Calculated properties

When an In atom (neighbours O at 2.06, 2.07 and 2.07 Å; nearest metal Ga at 3.05 Å; 1.63 Å from the defect) with the most spin in its sphere at an O vacancy (charge +1; the missing O was bonded to 2 In and 1 Ga; nearest metals In at 1.6 Å, Ga at 1.9 Å, Zn at 2.5 Å, In at 2.8 Å and Ga at 3.0 Å) in a-InGaZnO4 at a low density of 4.75 g/cm³ is calculated with r2SCAN (remark: not checked against measurements; a learned potential made the glass; this method's Ga and In couplings were 30 to 70% too small in two measured radicals; the isotropic part lacks core polarization; this form is never the stable one in HSE06), the isotropic ¹¹⁵In HFCC is 1865 MHz, the smallest-magnitude principal value of the ¹¹⁵In hyperfine tensor is 1774 MHz, the middle eigenvalue of the In-115 hyperfine matrix (ordered by magnitude) is 1783 MHz and the ¹¹⁵In hyperfine interaction along the principal axis of strongest coupling is 2039 MHz.